Calculated properties

When WO3 (space group P-421m) (+2.4% biaxial strain in the (001) plane) is calculated with r²SCAN, the total energy per atom referenced to zero strain is 5.816 meV/atom and the average in-plane stress (tensile positive) is 2.246 GPa.

We ran PBE+D3(BJ) on 1T-hafnium disulfide (+3% isotropic strain within the (0001) plane) and found that its total energy per atom referenced to zero strain is 18.99 meV/atom and its average in-plane stress (tensile positive) is 4.582 GPa.